Simulation summary

crystal, space group, case, method, remark, result
V3Nb3Pt2, Pmm2, at the lattice parameters of Ta3Nb3Pt2, GGA-PBEsol, -, net magnetization 0.13 Bohr magnetons per atom
Cs2AgBr, P4/mmm, on the lattice of Cs2AgI, LDA, -, computed band gap Eg 0.63 eV
BaScAgTeSe2, Cmc2_1, -, r2SCAN+D3(BJ)-ATM, -, atomic volume 26.9 A^3/atom
Mg3O2Se, Immm, -, AFQMC, -, crystal binding energy relative to isolated atoms 4.306 eV/atom
cubic perovskite BaCrO3, -, -, MACE-MPA-0 (machine-learned potential), not the ground state; without LO-TO splitting, highest Γ-point phonon frequency 361 cm-1
Rb2Cs2HgP2, R-3m, -, GGA-PBEsol, -, K0 15 GPa
La3CoSn, Pm-3m, +0.8% biaxial strain in the (111) plane, r2SCAN+rVV10, -, computed band gap Eg 0.00 eV
ordered Mg0.25Hg0.25Zn0.25Cd0.25Te, Cm, -, GGA-PBEsol, -, atomic volume 32.4 A^3/atom